Computed values

According to scalar-relativistic Hartree-Fock, the Ti + Ir system (two neutral atoms in free space) (lowest electronic state found, head-on collision, by centre-of-mass energy) (remark: not checked against measurements; lacks spin-orbit coupling, which matters here) has a distance of closest approach (at 3 eV) of 1.795 Å, a distance of closest approach (at 10 eV) of 1.523 Å, a distance of closest approach (at 30 eV) of 1.304 Å and a distance of closest approach (at 100 eV) of 1.065 Å.

At the scalar-relativistic r2SCAN level, the N + Ar system (two neutral atoms in free space) (lowest electronic state found, head-on collision, by centre-of-mass energy) (remark: not checked against measurements) shows a distance of closest approach (at 1 eV) of 2.125 Å, a distance of closest approach (at 3 eV) of 1.755 Å, a distance of closest approach (at 10 eV) of 1.204 Å, a distance of closest approach (at 30 eV) of 0.971 Å, a distance of closest approach (at 100 eV) of 0.748 Å and a distance of closest approach (at 300 eV) of 0.535 Å.

According to scalar-relativistic Hartree-Fock, an isolated pair of neutral Be and La atoms (lowest electronic state found, head-on collision, by centre-of-mass energy) (remark: not checked against measurements) has a distance of closest approach (at 1000 eV) of 0.3851 Å and a distance of closest approach (at 3000 eV) of 0.2393 Å.

At the scalar-relativistic ωB97M-V level, the O + Rh system (two neutral atoms in free space) (lowest electronic state found, head-on collision, by centre-of-mass energy) (remark: not checked against measurements) shows a distance of closest approach (at 1 eV) of 1.335 Å, a distance of closest approach (at 3 eV) of 1.291 Å, a distance of closest approach (at 10 eV) of 1.189 Å, a distance of closest approach (at 30 eV) of 1.034 Å, a distance of closest approach (at 100 eV) of 0.827 Å and a distance of closest approach (at 300 eV) of 0.643 Å.

According to scalar-relativistic PBE0, the Nb + Tl system (two neutral atoms in free space) (lowest electronic state found, head-on collision, by centre-of-mass energy) (remark: not checked against measurements) has a distance of closest approach (at 300 eV) of 0.985 Å, a distance of closest approach (at 1000 eV) of 0.739 Å and a distance of closest approach (at 3000 eV) of 0.538 Å.

At the scalar-relativistic CCSD(T) level, the Xe + Au system (two neutral atoms in free space) (lowest electronic state found, head-on collision, by centre-of-mass energy) (remark: not checked against measurements; less sure, as one determinant describes the pair poorly) shows a distance of closest approach (at 1000 eV) of 0.780 Å.

At the scalar-relativistic CCSD(T) level, an isolated pair of neutral Br and Kr atoms (lowest electronic state found, head-on collision, by centre-of-mass energy) (remark: not checked against measurements) shows a distance of closest approach (at 1 eV) of 2.435 Å, a distance of closest approach (at 3 eV) of 2.139 Å, a distance of closest approach (at 10 eV) of 1.795 Å, a distance of closest approach (at 30 eV) of 1.462 Å, a distance of closest approach (at 100 eV) of 1.138 Å and a distance of closest approach (at 300 eV) of 0.860 Å.

According to scalar-relativistic LDA, the Si + I system (two neutral atoms in free space) (lowest electronic state found, head-on collision, by centre-of-mass energy) (remark: not checked against measurements) has a distance of closest approach (at 1 eV) of 1.824 Å, a distance of closest approach (at 3 eV) of 1.754 Å, a distance of closest approach (at 10 eV) of 1.600 Å, a distance of closest approach (at 30 eV) of 1.378 Å, a distance of closest approach (at 100 eV) of 1.068 Å and a distance of closest approach (at 300 eV) of 0.804 Å.

At the scalar-relativistic r2SCAN level, the Mn + Se system (two neutral atoms in free space) (lowest electronic state found, head-on collision, by centre-of-mass energy) (remark: not checked against measurements) shows a distance of closest approach (at 1 eV) of 1.685 Å, a distance of closest approach (at 3 eV) of 1.619 Å, a distance of closest approach (at 10 eV) of 1.472 Å, a distance of closest approach (at 30 eV) of 1.270 Å, a distance of closest approach (at 100 eV) of 1.013 Å and a distance of closest approach (at 300 eV) of 0.787 Å.

At the scalar-relativistic MP2 level, the Fe + W system (two neutral atoms in free space) (lowest electronic state found, head-on collision, by centre-of-mass energy) (remark: not checked against measurements; lacks spin-orbit coupling, which matters here; less sure, as one determinant describes the pair poorly) shows a distance of closest approach (at 100 eV) of 1.030 Å.

According to scalar-relativistic Hartree-Fock, an isolated pair of neutral Cs and W atoms (lowest electronic state found, head-on collision, by centre-of-mass energy) (remark: not checked against measurements) has a distance of closest approach (at 300 eV) of 1.026 Å, a distance of closest approach (at 1000 eV) of 0.761 Å and a distance of closest approach (at 3000 eV) of 0.559 Å.

At the scalar-relativistic PBE0 level, an isolated pair of neutral Cl and Bi atoms (lowest electronic state found, head-on collision, by centre-of-mass energy) (remark: not checked against measurements) shows a distance of closest approach (at 300 eV) of 0.876 Å, a distance of closest approach (at 1000 eV) of 0.628 Å and a distance of closest approach (at 3000 eV) of 0.4375 Å.

At the scalar-relativistic ωB97M-V level, an isolated pair of neutral Al and Cl atoms (lowest electronic state found, head-on collision, by centre-of-mass energy) (remark: not checked against measurements) shows a distance of closest approach (at 1000 eV) of 0.4132 Å and a distance of closest approach (at 3000 eV) of 0.2492 Å.

At the scalar-relativistic ωB97M-V level, an isolated pair of neutral Cu and Xe atoms (lowest electronic state found, head-on collision, by centre-of-mass energy) (remark: not checked against measurements) shows a distance of closest approach (at 1 eV) of 2.154 Å, a distance of closest approach (at 3 eV) of 1.919 Å, a distance of closest approach (at 10 eV) of 1.647 Å, a distance of closest approach (at 30 eV) of 1.388 Å, a distance of closest approach (at 100 eV) of 1.109 Å and a distance of closest approach (at 300 eV) of 0.879 Å.

At the scalar-relativistic CCSD(T) level, the Cu + Sn system (two neutral atoms in free space) (lowest electronic state found, head-on collision, by centre-of-mass energy) (remark: not checked against measurements) shows a distance of closest approach (at 1 eV) of 1.864 Å, a distance of closest approach (at 3 eV) of 1.763 Å, a distance of closest approach (at 10 eV) of 1.577 Å, a distance of closest approach (at 30 eV) of 1.354 Å, a distance of closest approach (at 100 eV) of 1.101 Å and a distance of closest approach (at 300 eV) of 0.868 Å.

At the scalar-relativistic LDA level, the C + Se system (two neutral atoms in free space) (lowest electronic state found, head-on collision, by centre-of-mass energy) (remark: not checked against measurements) shows a distance of closest approach (at 1 eV) of 1.245 Å, a distance of closest approach (at 3 eV) of 1.214 Å, a distance of closest approach (at 10 eV) of 1.132 Å, a distance of closest approach (at 30 eV) of 0.997 Å, a distance of closest approach (at 100 eV) of 0.782 Å and a distance of closest approach (at 300 eV) of 0.564 Å.